Calculations on the (0 1 0) face of ordered NbAs$_{0.5}$P$_{0.5}$ (Imm2, no. 44) (6.8 Å slab) with GGA-PBEsol yield a specific surface energy of 2.68 J/m^2.
With r2SCAN meta-GGA, we obtain for V$_{2}$NbAs (Ama2, no. 40) a formation energy per atom of -0.43 eV per atom.
Calculations on the (1 0 0) face of GeZrO$_{4}$ (Cmmm, no. 65) (13.2 Å slab) with r2SCAN meta-GGA (remark: doubtful: it includes the strain energy of another functional's geometry) yield a specific surface energy of 1.02 J/m^2.
Calculations on the (11$\bar{2}$0) face of ordered Sn$_{0.5}$Ge$_{0.5}$S$_{0.5}$Se$_{0.5}$ (R3m, no. 160) (6.0 Å slab) with HSE06@PBE yield an IP of 4.64 eV.
Calculations on the (110) surface of InGa2P3 (Cmc21) (11.6 Å film) with HSE06@PBE yield a computed VBM–CBM gap of 2.24 eV.
Calculations on a neutral vacant Ag site (VAg) in AgRbCs$_{2}$F$_{6}$ (Fm$\bar{3}$m, no. 225) (cell size N$_{atoms}$ = 40) with GGA-PBEsol yield an average outward displacement of the defect's nearest neighbors of 0.142 Å and a largest host-atom relaxation distance of 0.495 Å.
With DFT-LDA, we obtain for the (11-20) surface of TiCuAl (P3m1) (6.9 Å film) (remark: doubtful: it includes the strain energy of another functional's geometry) a specific surface energy of 1.85 J/m^2.
With GGA-PBE, we obtain for B$_{3}$P$_{2}$N (Cmc2$_{1}$, no. 36) an average bond length from P to its 4 closest atoms of 1.970 Å.
With GGA-PBEsol, we obtain for TaFePbSnO$_{6}$ (F$\bar{4}$3m, no. 216) (remark: not the ground state) a magnetic moment of 0.49 μ_B/atom.
With revPBE, we obtain for a neutral vacant Al site (VAl) (4-fold site) in sillimanite (Al$_{2}$SiO$_{5}$) (Pnma, no. 62) (32-atom simulation cell, with respect to the elemental phases) (remark: doubtful: it includes the strain energy of another functional's geometry) a ΔE$_{f}$ of 11.93 eV.
With PBE+D3(BJ), we obtain for ordered SnS$_{1.5}$Se$_{0.5}$ (Cm, no. 8) a volume of 23.3 Å3/atom.
With MACE-MPA-0 (machine-learned potential), we obtain for the (11-20) surface of CsInO2 (P63/mmc) (3.4 Å film) a specific surface energy of 0.12 J/m^2.
Calculations on a neutral vacant Rb site (VRb) in PdRbCsCl$_{6}$ (F$\bar{4}$3m, no. 216) (cell size N$_{atoms}$ = 36) with DFT-LDA (remark: doubtful) yield a net μ$_{spin}$ per cell of 0.985 μB.
With GGA-PBE, we obtain for the (10$\bar{1}$1) face of IrRu (R$\bar{3}$m, no. 166) (9.4 Å slab) a N(E) within ~0.2 eV of E$_{F}$ of 1.346 states/eV per atom.
Calculations on the (11$\bar{2}$0) face of indium nitride (InN) (5.3 Å slab) with HSE06 hybrid DFT yield an IP of 5.86 eV.
With GGA-PBEsol, we obtain for a neutral Si-on-Pd antisite (site 1 of 2) in Pt3PdSi2 (Amm2) (36-atom cell, from the pure elements) a ΔE$_{f}$ of 2.12 eV.